Computed values

Formula, Symmetry, Theory, Result
Ti4MoCu3, P4/mmm, SevenNet-l3i5 (machine-learned potential), second-order elastic constant C44 50.39 GPa; Poisson's ratio (Voigt–Reuss–Hill average) 0.377; polycrystalline longitudinal elastic wave velocity vl 5.097 km/s; polycrystalline transverse sound velocity 2.267 km/s; Debye temperature (elastic) 308.9 K
PbHfO3, R3c, DFT-PBEsol, second-order elastic constant C44 61.80 GPa; Poisson's ratio (Voigt–Reuss–Hill average) 0.280; polycrystalline longitudinal elastic wave velocity vl 4.535 km/s; polycrystalline transverse sound velocity 2.507 km/s; Debye temperature (elastic) 346.3 K
CaPdAgGa, R3m, PET-OMAD-S (machine-learned potential), second-order elastic constant C44 19.56 GPa; Poisson's ratio (Voigt–Reuss–Hill average) 0.313; polycrystalline longitudinal elastic wave velocity vl 3.523 km/s; polycrystalline transverse sound velocity 1.837 km/s; Debye temperature (elastic) 224.7 K
Ga2Al3P2As3, R3m, PET-MAD-S 1.6 (machine-learned potential), second-order elastic constant C44 37.96 GPa; Poisson's ratio (Voigt–Reuss–Hill average) 0.249; Vickers hardness (empirical model) 6.490 GPa; polycrystalline longitudinal elastic wave velocity vl 5.775 km/s; polycrystalline transverse sound velocity 3.340 km/s; Debye temperature (elastic) 394.8 K
Ni3InSnSe2, R-3m, PET-OMat-S (machine-learned potential), second-order elastic constant C44 40.85 GPa; Poisson's ratio (Voigt–Reuss–Hill average) 0.305; polycrystalline longitudinal elastic wave velocity vl 4.028 km/s; polycrystalline transverse sound velocity 2.132 km/s; Debye temperature (elastic) 273.4 K
Ti3RhZn2, P4mm, PET-OMat-S (machine-learned potential), second-order elastic constant C44 87.91 GPa; Poisson's ratio (Voigt–Reuss–Hill average) 0.338
3R-silver indium oxide, -, DFT-r2SCAN, second-order elastic constant C44 9.82 GPa; Poisson's ratio (Voigt–Reuss–Hill average) 0.385
Pt8Sn, I4/mmm, PET-OMat-S (machine-learned potential), second-order elastic constant C44 55.33 GPa; Poisson's ratio (Voigt–Reuss–Hill average) 0.419; polycrystalline longitudinal elastic wave velocity vl 3.750 km/s; polycrystalline transverse sound velocity 1.399 km/s; Debye temperature (elastic) 187.4 K